Computed values

[r2SCAN] hexagonal Re3Pt (space group P63/mmc): density = 21.30 g/cm³, cohesive energy = 7.34 eV/atom, states at Fermi level = 0.27 per eV per atom
[r2SCAN+rVV10] SrGa2S4 (space group Cccm): density = 3.61 g/cm³, energy above competing phases = 14 meV/atom, cohesive energy = 4.27 eV/atom
[r2SCAN+U] orthorhombic Tl3CoCl5 (space group P2221): calculated band gap = 3.02 eV
[HSEsol] cubic Rb2NaSbBr6 (space group Fm-3m): energy of formation = -1.36 eV/atom
[r2SCAN+U] monoclinic KV2O3 (space group Cm): volume = 11.7 Å³/atom
[r2SCAN+rVV10] tetragonal RaCuSi2O6 (space group P4/mmm): volume = 14.4 Å³/atom
[r2SCAN] tetragonal LaAlSiH (space group I41md), element: H: energy above rivals once emptied of H = -56 meV per atom
[mBJ] tetragonal CaBiO2Br (space group I4mm): calculated excess of the least direct gap over the band gap in mBJ = 0.23 eV